DFT results

With HSE06@PBE, we obtain for an ultrathin sheet of WSSe [#164] (number of layers: 3) (remark: doubtful) an ionization energy of 4.65 eV.

With GGA-PBE, we obtain for a rhombohedral aluminum carbide(11-20) slab [#166] (8.4 Å thin film) an ionization energy of 4.75 eV.

Calculations on the (010) surface of Na2CdCl4 [Pbam] (17.7 Å film) with GGA-PBE yield an ionization energy of 7.18 eV.

Calculations on the (110) surface of zinc-blende BP [F-43m] (16.1 Å film) with HSE06@PBE yield an ionization energy of 5.92 eV.

Calculations on a sheet of Bi2SSeTe [R3m] (2 layers) with PBE+D3(BJ) (remark: doubtful) yield an ionization energy of 5.76 eV.

With GGA-PBEsol, we obtain for the (110) surface of monoclinic GaAlO3 [C2/m] (8.7 Å film) an ionization energy of 6.77 eV.

Calculations on a SnGeSi4(010) slab [#44] (12.0-Å-thick slab passivated with hydrogen) with HSE06@PBE yield an ionization energy of 4.40 eV.

With GGA-PBE, we obtain for a thin (010)-oriented layer of ordered Mg0.25Zn0.75O (film thickness ca. 8 Å, Miller indices {110} referred to the underlying tetragonal lattice) an ionization energy of 5.88 eV.

With GGA-PBEsol, we obtain for an InGaAlP3(010) slab [#8] (5.9 Å thin film) an ionization energy of 5.45 eV.

With PBE+D3(BJ), we obtain for an ultrathin sheet of 1T-tin disulfide (number of layers: 3) an ionization energy of 6.68 eV. When SnS2 (P-3m1) is measured, the ionisation energy is 6.54 eV.

Calculations on the (11-20) surface of SrGeMoO6 [P312] (10.3 Å film) with GGA-PBE yield an ionization energy of 7.08 eV.

With GGA-PBEsol, we obtain for a Pb4SnSe4Te(11-20) slab [#160] (8.7 Å thin film) an ionization energy of 4.59 eV.

With HSE06@PBE, we obtain for a SnGe2Se2Te(11-20) slab [#156] (8.3 Å thin film) an ionization energy of 5.10 eV.

With DFT-LDA, we obtain for an ultrathin sheet of ordered BiSbSe2.5S0.5 an ionization energy of 5.89 eV.

With PBE+D3(BJ), we obtain for an ordered ZnSe0.5Te0.5(11-20) slab [#156] (6.3 Å thin film) an ionization energy of 5.65 eV.

Calculations on an ultrathin sheet of Ga3P3H2 [#160] (number of layers: 2) with DFT-LDA (remark: doubtful) yield an ionization energy of 2.83 eV.